We ran r2SCAN meta-GGA on Bi₃In₅S₁₂ in C2/m and found that its electrons per atom (filled shells, Bi 6s) is 1.9, its band centre from the valence band top (filled shells, Bi 6s) is -9.95 eV, its electrons per atom (filled shells, Bi 6p) is 2.2, its electrons per atom (filled shells, In 5s) is 0.9, its band centre from the valence band top (filled shells, In 5s) is -5.88 eV and its electrons per atom (filled shells, In 5p) is 1.5. We ran r2SCAN meta-GGA on YMgCuAu in F4̄3m and found that its electrons per atom (filled shells, Y 4d) is 2.6, its band centre from the Fermi level (filled shells, Y 4d) is -2.32 eV, its electrons per atom (filled shells, Cu 3d) is 9.8, its band centre from the Fermi level (filled shells, Cu 3d) is -2.88 eV, its electrons per atom (filled shells, Au 5d) is 9.6 and its band centre from the Fermi level (filled shells, Au 5d) is -5.08 eV. When LiPaSnSe₄ in Imma is calculated with r2SCAN+rVV10, the electrons per atom (filled shells, Pa 6d) is 2.7, the electrons per atom (filled shells, Pa 5f) is 1.6, the band centre from the valence band top (filled shells, Pa 5f) is -1.74 eV, the electrons per atom (filled shells, Sn 5s) is 1.9, the band centre from the valence band top (filled shells, Sn 5s) is -5.19 eV and the electrons per atom (filled shells, Sn 5p) is 1.7. We ran r2SCAN meta-GGA on Sr₁₃Al₆Si₈O in C2/m and found that its electrons per atom (filled shells, Al 3p) is 2.5, its band centre from the Fermi level (filled shells, Al 3p) is -2.54 eV, its electrons per atom (filled shells, Si 3p) is 3.9, its band centre from the Fermi level (filled shells, Si 3p) is -1.49 eV, its electrons per atom (filled shells, O 2p) is 5.4 and its band centre from the Fermi level (filled shells, O 2p) is -3.72 eV. We ran r2SCAN meta-GGA on Ba2Pt3CuGa4 in P-4m2 and found that its electrons per atom (filled shells, Ba 5p) is 5.9, its band centre from the Fermi level (filled shells, Ba 5p) is -13.29 eV, its electrons per atom (filled shells, Pt 5d) is 9.1, its band centre from the Fermi level (filled shells, Pt 5d) is -3.32 eV, its electrons per atom (filled shells, Cu 3d) is 9.7 and its band centre from the Fermi level (filled shells, Cu 3d) is -3.10 eV. We ran r2SCAN meta-GGA on AmOS in Cmce and found that its electrons per atom (filled shells, Am 6d) is 1.4, its band centre from the valence band top (filled shells, Am 6d) is -4.06 eV, its electrons per atom (filled shells, Am 5f) is 6.3, its band centre from the valence band top (filled shells, Am 5f) is -0.73 eV, its electrons per atom (filled shells, O 2p) is 4.7 and its band centre from the valence band top (filled shells, O 2p) is -3.73 eV. When Sr₂AgAu₆Ge in C2/m is calculated with r2SCAN meta-GGA, the electrons per atom (filled shells, Ag 4d) is 9.8, the band centre from the Fermi level (filled shells, Ag 4d) is -4.84 eV, the electrons per atom (filled shells, Au 5d) is 9.8, the band centre from the Fermi level (filled shells, Au 5d) is -4.59 eV, the electrons per atom (filled shells, Ge 4s) is 1.7 and the band centre from the Fermi level (filled shells, Ge 4s) is -8.77 eV. We ran r2SCAN meta-GGA on LaAu in Pnma and found that its electrons per atom (filled shells, La 5d) is 2.2, its band centre from the Fermi level (filled shells, La 5d) is -2.18 eV, its electrons per atom (filled shells, La 4f) is 0.2, its band centre from the Fermi level (filled shells, La 4f) is -2.26 eV, its electrons per atom (filled shells, Au 5d) is 9.5 and its band centre from the Fermi level (filled shells, Au 5d) is -5.02 eV. When La₃Ga₂Ge₄ in C2/m is calculated with r2SCAN meta-GGA, the electrons per atom (filled shells, La 5d) is 2.1, the band centre from the Fermi level (filled shells, La 5d) is -2.62 eV, the electrons per atom (filled shells, La 4f) is 0.2, the band centre from the Fermi level (filled shells, La 4f) is -1.65 eV, the electrons per atom (filled shells, Ga 4s) is 1.1 and the band centre from the Fermi level (filled shells, Ga 4s) is -6.98 eV. When TiTeO₃F₂ in P2₁/m is calculated with r2SCAN+rVV10, the electrons per atom (filled shells, Ti 3d) is 1.9, the band centre from the valence band top (filled shells, Ti 3d) is -3.58 eV, the electrons per atom (filled shells, Te 5s) is 1.4, the band centre from the valence band top (filled shells, Te 5s) is -7.31 eV, the electrons per atom (filled shells, Te 5p) is 1.8 and the band centre from the valence band top (filled shells, Te 5p) is -3.98 eV. When Ba2Cu2RhO6 in C2/m is calculated with r2SCAN+U, the electrons per atom (filled shells, O 2p) is 5.1 and the band centre from the valence band top (filled shells, O 2p) is -3.31 eV. We ran r2SCAN meta-GGA on Fe₂Ga in P6₃/mmc and found that its electrons per atom (filled shells, Fe 3d) is 6.7, its band centre from the Fermi level (filled shells, Fe 3d) is -2.84 eV, its electrons per atom (filled shells, Ga 4s) is 1.3, its band centre from the Fermi level (filled shells, Ga 4s) is -7.62 eV, its electrons per atom (filled shells, Ga 4p) is 2.8 and its band centre from the Fermi level (filled shells, Ga 4p) is -3.84 eV.